DFT results

orthorhombic Ca₂MnGaS₅ (Cmc2₁, orthorhombic), for T = 600 K; DFT-r2SCAN; intragrain lattice thermal conductivity along a for a grain size of 100 nm 2.2 W/m-K; lattice thermal conductivity κL of an individual 100 nm crystallite along the b axis 0.69 W/m-K; phonon thermal conductivity in the c direction inside one 100 nm grain 0.78 W/m-K